DFT results

Compound & Symmetry & System & Functional & Remark & Result \\
\hline
(0001) Pt3Al2 surface & P63/mmc, #194 & 19.4 Å film & GGA-PBEsol & - & surface energy 1.30 J/m^2 \\
(110) Sr3BeN2O surface & P4/mmm, #123 & 7.9 Å film & r2SCAN+rVV10 & - & IP 2.92 eV \\
fcc Cu & - & substitutional Cr atom (CrCu), 1 in 27 & HSE & doubtful & spin polarization near EF -11.08 % \\
Ag2Zn7 & P-31m, #162 & Ni on the Ag site (NiAg), 1 in 6 & EV93 & - & near-Fermi-level density of states (DOS, window half-width ≈ 0.4 eV) 0.281 states/eV per atom \\
HfNbSn2S8 & P3m1, #156 & Bi on the Sn site (BiSn) (site 2 of 2), 1 in 6 & HSE06+D3(BJ) & - & energy of substitution 1.84 eV \\
TaNbMo2 & Pmmm, #47 & neutral Ta antisite on the Mo site (TaMo) (next to 4 Mo and 4 Ta), 32-atom cell & vdW-DF2 & - & near-Fermi-level density of states (DOS, window half-width ≈ 0.4 eV) 0.754 states/eV per atom \\
TiPdGe & P31m, #157 & Nb on the Pd site (NbPd), 1 in 9 & GGA-PBEsol & doubtful: the average over energy may be far from the value at the Fermi level itself, and can even change the other way & near-Fermi-level density of states (DOS, window half-width ≈ 0.4 eV) 0.599 states/eV per atom \\
Sn2Ge3 & I41, #80 & neutral Ge self-interstitial (Ge_i), 30-atom cell & HSEsol & - & near-Fermi-level density of states (DOS, window half-width ≈ 0.4 eV) 0.121 states/eV per atom \\
Sc3Ti5N8 & R-3m & neutral N vacancy (next to 3 Sc and 3 Ti), 32-atom cell, from the pure elements & r2SCAN+rVV10 & - & E_form 4.14 eV \\
MgPb3S4 & C2/m, #12 & - & HSE & - & theoretical largest eigenvalue gap in the neighborhood of the Fermi level 0.440 eV; theoretical highest occupied to lowest unoccupied eigenvalue gap 0.440 eV \\
RhPd3As8 & R-3, #148 & - & HSE & - & near-Fermi-level density of states (DOS, window half-width ≈ 0.4 eV) 0.249 states/eV per atom \\
HgC4N2H4Br2 & C2/m & neutral N vacancy, 26-atom cell & mTASK & - & net μ_spin per cell 1 μB; maximum local spin moment 0.298 μB \\
TiRu2Ni3Al4 & P4mm & - & SevenNet-l3i5 (machine-learned potential) & - & lowest zone-center optical phonon frequency (negative if imaginary) 67.04 1/cm \\
MgLa2Al7 & P-4m2, #115 & Ga on the Al site (GaAl) (site 1 of 5), 1 in 28 & r²SCAN & - & unit-cell parameter a 4.384 angstrom; unit cell dimension c 11.33 angstrom; average distance from the dopant site to its 8 nearest neighbors 2.906 angstrom; atomic volume change ΔΩ/Ω0 -0.221 % \\
Ta2Si & Pnma, #62 & Ru on the Ta site (RuTa) (10-fold site), 1 in 16 & GGA-PBEsol & - & energy of substitution 0.53 eV \\
HfMn4As2 & P42/mnm, #136 & - & rev-vdW-DF2 & - & near-Fermi-level density of states (DOS, window half-width ≈ 0.4 eV) 1.028 states/eV per atom; spin polarization near EF 6.01 %; maximum local spin moment 0.127 μB \\